formula	space group	case	functional	result
monoclinic GaAlB2N4	Pm, No. 6	-	MS-PBEl	mh* (harmonic average over directions) 0.730 m_0
hexagonal CaZnSn intermetallic	P63mc, No. 186	at 1 GPa	PBEsol	lowest zone-centre optic mode frequency (negative when imaginary) 92.00 1/cm